At the AM05 level, a neutral Al vacancy (next to 8 Al, 3 Ti and 1 W) in TiWAl6 (space group C2/m) (24-atom cell, from the pure elements) (remark: doubtful: it includes the strain energy of another functional's geometry) shows a defect formation energy of 2.48 eV.